Q: What does r2SCAN give for non-crystalline W$_{40}$Ni$_{25}$P$_{25}$B$_{10}$ (remark: a learned potential made the glass)?
A: The harmonic heat capacity (500 K) is 0.244 J/(g K) and the harmonic heat capacity (600 K) is 0.248 J/(g K).

Task: estimate the r2SCAN+rVV10 result for In$_{12}$Ge$_{11}$Te$_{77}$ glass (remark: a learned potential made the glass).
Answer: static dielectric constant 42.5

Q: What does r2SCAN+rVV10 give for 53ZnO-34SnO$_2$-13WO$_3$ glass (mol%) (remark: a learned potential made the glass)?
A: The density is 6.293 g/cm³, the Young's modulus is 97.377 GPa, the mean coordination of the cations is 5.013, the mean bond length is 2.009 Å and the formation energy is -1.777 eV/atom.

Task: estimate the HSE06 result for amorphous Si12Sb10As7Te71 (remark: a learned potential made the glass).
Answer: calculated gap without tail states 1.341 eV